Simulation summary

orthorhombic NiSrGe₂ (Cmcm), r2SCAN cell and atomic positions, with b > a > c
functional: LAK
Fermi velocity averaged over the Fermi surface: 5.91 ×10⁵ m/s

amorphous InGaZnO4 (cooled at 3 K/ps), O atom (neighbours Zn at 2.14 Å (which has 4 O), In at 2.28 Å (6 O), In at 2.30 Å (6 O), In at 2.33 Å (6 O), In at 2.42 Å (6 O)), defect-free, quenched sample 4, 1 eV broadening, energy scale calibrated to ZnO's measured peak
functional: LAK with a full core hole on r2SCAN geometries
remark: such values missed their lab check; a learned potential made the glass
leading-edge position of the O K-edge XAS at σ_abs = 0.25 Mb: 531.72 eV
O K-edge absorption centroid position in the 528–548 eV window: 537.64 eV
oxygen K-shell absorption peak energy Ep (only peak): 533.5 eV

N dopant on the O site at the 180° (010) domain wall in orthorhombic Pca2_1 Hf₀.₅Zr₀.₅O₂, wall retaining the tetragonal pattern and polar-layer alignment, layer-by-layer cation order along [001], q = -1, defect at reduced coordinates (0.25, 0.25, 0.25) of the nonpolar parent structure, 4-fold oxygen site, 53 Å² of wall per defect
functional: r2SCAN on r2SCAN+rVV10 geometries
remark: not checked against measurements; uncorrected for its images' field, which can attract the wall
Eb to the domain wall (positive if attractive): 0.004 eV
magnitude of the defect energy difference between the two domains: 0.005 eV

clean (110) surface of tungsten, surface W atom (bonded to 10 W, and to C of the adsorbate; level with the adsorbate-free surface's top heavy atom) beside intact adsorbed imidazole, θ = 0.88 nm⁻²
functional: r2SCAN ΔSCF on r2SCAN+rVV10 geometries
remark: its lab check passed, but had no case like this
EB(W 4f7/2) (EF = 0, calibrated to one experimental line): 31.14 eV
ΔEB(W 4f7/2) relative to the substrate line: -0.25 eV
initial-state contribution to the W 4f7/2 core-level shift relative to the substrate peak: -0.12 eV
ΔBE_final(W 4f7/2) vs. substrate peak: -0.13 eV

a-SiO₂ (4.1 OH/nm²), reaction O-[C4H12NSi]* + MoOCl4 → O-MoCl4(O[C4H12NSi])* at a full inhibitor layer of bis(dimethylamino)dimethylsilane (bound by SiMe2(NMe2)2 + H* → SiC4H12N* + C2H7N; 2.1 per nm²), less one molecule per cell,, 1.45 nm² supercell
functional: HSE06-D3(BJ)//r2SCAN+rVV10
remark: not checked against measurements; one patch of a glass that a learned potential made; the reference layer relaxed to a lower form; the slab has a lower form
energy change of reaction from isolated reactants to adsorbed products: 0.26 eV

amorphous HfO2 with 6.7 OH per nm², reaction O-H* + Hf(NEtMe)4 → O-Hf(NEtMe)3* + HNEtMe (Hf(NEtMe)4 = tetrakis(ethylmethylamido)hafnium) at a full inhibitor layer of bis(dimethylamino)dimethylsilane (bound by SiMe2(NMe2)2 + H* → SiC4H12N* + C2H7N; 1.7 per nm²), 1.19 nm² cell
functional: rev-vdW-DF2//r2SCAN+rVV10
remark: not checked against measurements; a surface atom is drawn up, over an unknown barrier; an unconfirmed saddle; one patch of a glass that a learned potential made
TS energy relative to separated reactants: 1.00 eV
surface reaction barrier starting from the adsorbed state: 1.85 eV
transition-state energy difference between the inhibited and uninhibited surfaces (inhibited − uninhibited, each at its best site): 2.76 eV

a-Si₃N₄ slab terminated by NH₂ (4.3 nm⁻²) and NH (4.3 nm⁻²), reaction N-H* + AlMe3 → N-AlMe2* + CH4 (AlMe3 = trimethylaluminium), 1.16 nm² supercell
functional: HSE06-D3(BJ)//r2SCAN+rVV10
remark: r2SCAN+rVV10 missed its lab check on barriers; its edge-sharing tetrahedra may be unusually reactive; one patch of a glass that a learned potential made; the slab has a lower form
surface reaction barrier starting from the adsorbed state: 1.10 eV
TS energy relative to separated reactants: -0.69 eV

gas-phase ion-pair formation e⁻ + AlCl3(NCMe) → AlCl3⁻ + MeCN⁺ + e⁻, NCMe: acetonitrile
functional: r2SCAN-D4//ωB97X-D3(BJ)
remark: not checked against measurements
0 K thermochemical threshold energy: 11.48 eV

elementary step *Al(CH₃CH(CH₂)CH₃)2Cl → *Al(CH₃CH(CH₂)CH₃)2 + *Cl over the Al-terminated Al₃Ta (110) facet
functional: r2SCAN+rVV10//rev-vdW-DF2
remark: the same calculation in rev-vdW-DF2 missed its lab check; the top lies below the separated reactants or products
apparent activation energy relative to the gas-phase reactant: -1.46 eV

gaseous HNSi, name: iminosilylene
functional: ωB97M-V//ωB97X-D3(BJ)
remark: more diffuse functions might bind the anion more; the ion is at best metastable
adiabatic EA: -0.32 eV

sphalerite ZnSe
functional: PBEsol (partly with r2SCAN force constants)
upper frequency limit of the phonon spectrum: 7.36 THz
slow S-wave velocity VS2 averaged over propagation directions: 2.18 km s⁻¹
direction-averaged vFT: 2.63 km s⁻¹
directionally averaged longitudinal sound velocity: 4.47 km s⁻¹

diamond cubic Si (Fd-3m), diffusion of the As(Si)-Vac(Si) complex, path: the lowest for long-range travel, charge -1
functional: DFT-r2SCAN
remark: a change of spin could lower the barrier; this method missed its lab check
migration barrier at a hydrostatic volumetric strain of -1.5%: 1.271 eV
migration barrier at a hydrostatic volumetric strain of +1.5%: 1.470 eV
minimum hopping barrier among orientations at ε_biaxial = -2% in the (001) plane: 1.150 eV
minimum hopping barrier among orientations at ε_biaxial = +2% in the (001) plane: 1.508 eV
lowest migration barrier over all orientations with uniaxial stress along [110] giving -1% strain: 1.310 eV
lowest migration barrier over all orientations with uniaxial stress along [110] giving +1% strain: 1.359 eV